{"formula": "Sc5Te2", "sg": "Cmcm", "case": "neutral Te interstitial, 28-atom cell", "xc": "r²SCAN", "maximum atomic displacement in the host lattice [angstrom]": 0.828}
{"formula": "orthorhombic AgMo3", "sg": "#65", "xc": "EAM (force field)", "volume per atom [A^3/atom]": 16}
{"formula": "rhombohedral IrV3TiZr", "sg": "#160", "xc": "PET-MAD-S 1.6 (machine-learned potential)", "compression modulus [GPa]": 152}
{"formula": "tetragonal CoCuLuP2 (100)", "sg": "#119", "case": "slab thickness = 7.5 Å", "xc": "GGA-PBEsol", "DOS within ~0.2 eV of EF [states/eV per atom]": 0.533}
{"formula": "rhombohedral ZrAg2Cl6", "sg": "#148", "xc": "r²SCAN", "remark": "doubtful: it includes the strain energy of another functional's geometry", "formation energy [eV per atom]": -1.4}
{"formula": "hexagonal ordered Hf2CSi0.5Ge0.5", "sg": "#187", "xc": "MACE-MPA-0 (machine-learned potential)", "remark": "without LO-TO splitting", "highest-frequency Γ mode without LO–TO splitting [cm⁻¹]": 476}
{"formula": "monoclinic ordered In0.375Al0.625P0.125As0.875", "sg": "#8", "case": "neutral Al-on-As antisite (site 7 of 7), calculated in a cell of 48 atoms", "xc": "LDA", "remark": "doubtful: the moment doesn't fit the electron count, so bands are partly filled on this k-mesh", "total spin magnetic moment of the cell [μ_B]": 1.55, "highest spin moment of any atom [μ_B]": 0.509}
{"formula": "moncheite (platinum ditelluride)", "case": "Pt-site Ti, 16.7% Ti-doped", "xc": "r²SCAN", "DOS within ~0.4 eV of EF [states/eV per atom]": 0.358, "near-EF spin polarization [%]": 24.00, "total spin magnetic moment of the cell [μ_B]": 0.616, "highest spin moment of any atom [μ_B]": 0.580}
{"formula": "orthorhombic BiAuRb2", "sg": "#63", "xc": "r²SCAN", "cell length a [angstrom]": 11.25, "length of lattice vector b [angstrom]": 7.952, "cell parameter along the c axis [angstrom]": 7.114}
{"formula": "tetragonal Al2Cu4Ag", "sg": "#139", "xc": "PET-OMat-S (machine-learned potential)", "remark": "without LO-TO splitting", "highest-frequency Γ mode without LO–TO splitting [cm⁻¹]": 281}
{"formula": "tetragonal Zn5La4Ca (101)", "sg": "#123", "case": "slab thickness = 10.8 Å", "xc": "HSE06", "remark": "doubtful", "DOS within ~0.2 eV of EF [states/eV per atom]": 0.708}
{"formula": "tetragonal Zn4PtMg5", "sg": "#123", "case": "neutral Zn vacancy defect (8-fold site), 40-atom supercell, elemental reference states", "xc": "PET-OMat-S (machine-learned potential)", "remark": "doubtful: it relaxed to a cell whose proportions differ from the given one's by over 8%", "ΔEf [eV]": 0.3}
{"formula": "orthorhombic sodium thiophosphate (Na3PS4)", "sg": "#31", "xc": "HSE06", "median optical excitation energy [eV]": 8.659}
{"formula": "Hg2Zn2S3Se", "sg": "Pm", "case": "neutral Hg-on-Zn antisite (next to 2 S and 2 Se), 32-atom cell", "xc": "r²SCAN", "average displacement of first-nearest-neighbor atoms away from the defect site [angstrom]": 0.180, "maximum atomic displacement in the host lattice [angstrom]": 0.203}
{"formula": "monoclinic Hg4BeMgS6", "sg": "#8", "xc": "GGA-PBEsol", "volume per atom [A^3/atom]": 23}
{"formula": "tetragonal GaPd2Pt2Fe4Si2Ge", "sg": "#107", "xc": "SCAN+rVV10", "DOS within ~0.4 eV of EF [states/eV per atom]": 0.548, "near-EF spin polarization [%]": -58.18, "highest spin moment of any atom [μ_B]": 2.416}
{"formula": "ordered Sr0.5Ca0.5Ga", "case": "slab model of the (010) surface, approximately 8 Å thick, indexed in the ordered unit cell, with Cd on the outermost Ca sites", "xc": "GGA-PBEsol", "mean nearest-neighbour (NN) spacing [angstrom]": 2.833, "z_max − z_min of the atomic positions [angstrom]": 5.433, "distance from a substituent to the closest unsubstituted atom of the slab [angstrom]": 2.930}
{"formula": "trigonal VNbI6", "sg": "#162", "case": "neutral interstitial Ar atom, calculated in a cell of 24 atoms", "xc": "r²SCAN+D3(BJ)", "remark": "doubtful", "total spin magnetic moment of the cell [μ_B]": 5.995}
{"formula": "tetragonal WTaGeSi3", "sg": "#99", "case": "W-site Zr, 1 in every 4 substituted", "xc": "WC", "DOS within ~0.4 eV of EF [states/eV per atom]": 0.270}
{"formula": "ReSTe", "sg": "P-1", "case": "sheet, 1 layer", "xc": "rVV10", "electron affinity [eV]": 4.2}
{"formula": "VAl4O7", "sg": "Cmcm", "xc": "r²SCAN0", "computed electronic gap between occupied and empty levels [eV]": 3.594, "highest spin moment of any atom [μ_B]": 2.457}
{"formula": "monoclinic lead selenate (PbSeO4)", "sg": "#14", "case": "(001) surface, slab thickness = 7.0 Å", "xc": "HSE06", "electron affinity [eV]": 3.5}
{"formula": "Sn4HfSSe9", "case": "isolated sheet", "xc": "GGA-PBEsol", "remark": "doubtful", "ionization potential [eV]": 5.8}
{"formula": "D019 Co3W", "case": "W-site Nb, 1 in every 6 substituted", "xc": "vdW-DF-cx", "remark": "doubtful: it includes the strain energy of another functional's geometry", "energy of substitution [eV]": -0.5}